Computed values

* monoclinic HfO2 (P21/c), N on O's site next to Ti on Hf's site, charge +2, spin 1/2, on the O site with 3 Hf at a mean 2.08 Å, about C1 symmetry, nucleus: Hf with 6 O at 2.04 to 2.23 Å and 1 N at 2.34 Å, 2.34 Å from the atom with the most spin: DD-PBE0 on HSE06 geometries (remark: hardly checked against measurements for such a metal; the isotropic part lacks core polarization) isotropic component of the ¹⁷⁷Hf hyperfine tensor -10.8 MHz, axial part (A∥ − A_iso)/2 of the ¹⁷⁷Hf hyperfine tensor -0.48 MHz